Q: What does SevenNet-l3i5 (machine-learned potential) give for AgCu3Ni2Al2 (Pmm2, no. 25)?
A: The Debye temperature from elastic constants is 316.1 K.

Q: What does MACE-MPA-0 (machine-learned potential) give for Ta2Nb2AsP3 (Cm) (1 + 1 superlattice)?
A: The Debye temperature from elastic constants is 467.8 K.

Q: What does Stillinger-Weber (force field) give for Cd3ZnS2TeSe (Pm, no. 6) (m/n superlattice, m = 1, n = 1)?
A: The Debye temperature from elastic constants is 278.4 K.

Task: estimate the MACE-MPA-0 (machine-learned potential) result for Ru2NiPtGeSi3 (Pm, no. 6) (m/n superlattice, m = 1, n = 1).
Answer: Debye temperature from elastic constants 406.9 K

Task: estimate the PET-MAD-S 1.6 (machine-learned potential) result for Ta2Mo2CN (P2/m, no. 10).
Answer: Debye temperature from elastic constants 368.2 K

Task: estimate the MACE-MPA-0 (machine-learned potential) result for Pd2NiPtGe4 (Pm, no. 6) (m/n superlattice, m = 1, n = 1).
Answer: Debye temperature from elastic constants 281.3 K

Q: What does PET-OMat-S (machine-learned potential) give for Zr2NbNiSi4 (Pm)?
A: The Debye temperature from elastic constants is 445.4 K.

Task: estimate the PBE+D3 result for In6PNAs4 (Pmm2, no. 25) (m/n superlattice, m = 1, n = 1) (remark: doubtful).
Answer: Debye temperature from elastic constants 251.1 K